First-principles data

r²SCAN predicts that SnSi4C5 (Imm2) has a formation enthalpy of -0.09 eV per atom.
GGA-PBEsol predicts that CdMgS2 (P3m1) has a formation enthalpy of -1.01 eV per atom.
GGA-PBE gives Cu6InSn (P4/mmm) a formation enthalpy of 0.04 eV per atom.
GGA-PBE predicts that ReS6Sn2 (P-3m1, no. 164) (remark: doubtful: it includes the strain energy of another functional's geometry) has a formation enthalpy of -0.22 eV per atom.
SevenNet-0 (machine-learned potential) predicts that BInNSb (P3m1, no. 156) (remark: doubtful: it relaxed to a cell whose proportions differ from the given one's by over 8%) has a formation enthalpy of 0.05 eV per atom.
rev-vdW-DF2 gives Ge4SSe4Sn (C2/m, no. 12) a formation enthalpy of -0.35 eV per atom.
GGA-PBEsol predicts that GeO4Si (Cmmm, no. 65) has a formation enthalpy of -2.28 eV per atom.
GGA-PBEsol gives Ba3HfO9Ti2 (Cmm2, no. 35) a formation enthalpy of -3.31 eV per atom.
LDA predicts that CCrNNb (P3m1, no. 156) (remark: doubtful: it includes the strain energy of another functional's geometry) has a formation enthalpy of -0.58 eV per atom.
GGA-PBEsol gives AlPSZn (R3m, no. 160) a formation enthalpy of -0.70 eV per atom.
rVV10 predicts that MoPtSe4 (P-6m2) has a formation enthalpy of -0.21 eV per atom.
GGA-PBE predicts that Pb4SSeTe2 (C2/m, no. 12) has a formation enthalpy of -0.47 eV per atom.
GGA-PBEsol gives CuIn (R-3m, no. 166) a formation enthalpy of 0.19 eV per atom.
PET-OMAD-S (machine-learned potential) gives Hf4TiN5 (C2/m) a formation enthalpy of -1.93 eV per atom.
r²SCAN gives TiBiMn2O6 (R3) (remark: doubtful: it includes the strain energy of another functional's geometry) a formation enthalpy of -2.19 eV per atom.
optB88-vdW predicts that MoSSe (P-6m2) (remark: doubtful: it includes the strain energy of another functional's geometry) has a formation enthalpy of -0.84 eV per atom.
MACE-MPA-0 (machine-learned potential) gives Hg2Se2SnTe (Immm, no. 71) a formation enthalpy of -0.18 eV per atom.
GGA-PBE gives O6SnSr2Ti (Pmm2, no. 25) (remark: doubtful: it includes the strain energy of another functional's geometry) a formation enthalpy of -2.63 eV per atom.
PBE+D4 gives CuSe (P63mc, no. 186) (remark: doubtful: it includes the strain energy of another functional's geometry) a formation enthalpy of -0.04 eV per atom. Experimentally, CuSe (P63/mmc) has a formation enthalpy of -39.5 kJ/mol (298 K).
MS2 gives Pb2SSe (P3m1, no. 156) (remark: doubtful: it includes the strain energy of another functional's geometry) a formation enthalpy of -0.38 eV per atom.
optB88-vdW gives B1 SZn (remark: doubtful: it includes the strain energy of another functional's geometry) a formation enthalpy of -0.75 eV per atom. When SZn (sphalerite, F-43m) is measured, the formation enthalpy is -205.98 kJ/mol (298.15 K).
WC predicts that CdMgO4Zn2 (Pm, no. 6) has a formation enthalpy of -1.71 eV per atom.
r²SCAN gives ferruccite (BF4Na) (Cmcm, no. 63) a formation enthalpy of -3.18 eV per atom. In the lab, it shows a formation enthalpy of -1844.7 kJ/mol (298 K).
PET-OMAD-S (machine-learned potential) predicts that Ca2Cl5Hf2Si (Immm, no. 71) has a formation enthalpy of -1.59 eV per atom.
GGA-PBE gives InTe (C2/m) (remark: doubtful: it includes the strain energy of another functional's geometry) a formation enthalpy of -0.28 eV per atom. In the lab, InTe (I4/mcm) shows a formation enthalpy of -17.2 kcal/mol (298 K).
PET-MAD-S 1.6 (machine-learned potential) gives Bi2GeS4 (R-3m, no. 166) (remark: doubtful: it includes the strain energy of another functional's geometry) a formation enthalpy of -0.05 eV per atom.
LAK gives O8ScSi2Ta (I-4m2, no. 119) (remark: doubtful: it includes the strain energy of another functional's geometry) a formation enthalpy of -3.27 eV per atom.
r²SCAN gives C2NbV (Imma, no. 74) a formation enthalpy of -0.59 eV per atom.
GGA-PBEsol predicts that BaNi2GeAs (C2/m) has a formation enthalpy of -0.58 eV per atom.
rSCAN predicts that Fe3Mn2Ni3Pt4 (Amm2, no. 38) (remark: doubtful: it includes the strain energy of another functional's geometry) has a formation enthalpy of -0.26 eV per atom.
GGA-PBE gives F4MgSr (Pmn21, no. 31) a formation enthalpy of -3.58 eV per atom.
GGA-PBEsol predicts that AsB2N (P3m1, no. 156) has a formation enthalpy of 0.10 eV per atom.